Computed values

amorphous InGaZnO4 of low density (5.53 g/cm³), O atom (neighbours Ga at 1.80 Å (which has 4 O), Zn at 1.87 Å (4 O), Zn at 1.97 Å (4 O)), defect-free, quenched sample 1, 1 eV broadening, energy scale calibrated to ZnO's measured peak by r2SCAN with half a core hole (remark: such values missed their lab check; a learned potential made the glass) => X-ray absorption onset E_onset at the O K edge (0.25 Mb criterion) 532.16 eV, normalized first moment of the O K-edge XAS spectrum over 528–548 eV 539.30 eV, photon energy of the 1st of 3 absorption maxima at the oxygen K edge 535.7 eV, O K-edge XAS peak position (peak 2 of 3) 538.0 eV, photon energy at the 3rd of 3 O K-edge absorption maxima 541.8 eV